At the r²SCAN level, a two-dimensional (2D) nanosheet of cadmium iodide (CdI2) shows a mean in-plane stiffness (2D Young's modulus) of 24.35 N/m.

According to GGA-PBEsol, a two-dimensional (2D) nanosheet of YTeCl has a mean in-plane stiffness (2D Young's modulus) of 34.69 N/m.

At the r²SCAN level, a two-dimensional (2D) nanosheet of bismuth oxyfluoride (BiOF) shows a mean in-plane stiffness (2D Young's modulus) of 104.8 N/m.

According to PET-OMat-S (machine-learned potential), a sheet of SbTeCl has a mean in-plane stiffness (2D Young's modulus) of 29.13 N/m.

At the PET-OMat-S (machine-learned potential) level, a two-dimensional (2D) nanosheet of MoSeTe shows a mean in-plane stiffness (2D Young's modulus) of 81.66 N/m.

According to SevenNet-0 (machine-learned potential), a two-dimensional (2D) nanosheet of ordered InTe0.5Se0.5 has a mean in-plane stiffness (2D Young's modulus) of 32.85 N/m.

At the GGA-PBEsol level, a two-dimensional (2D) nanosheet of ScSbSeTe2 shows a mean in-plane stiffness (2D Young's modulus) of 61.99 N/m.

According to GGA-PBEsol, a two-dimensional (2D) nanosheet of bismuth tellurochloride (BiTeCl) has a mean in-plane stiffness (2D Young's modulus) of 28.95 N/m.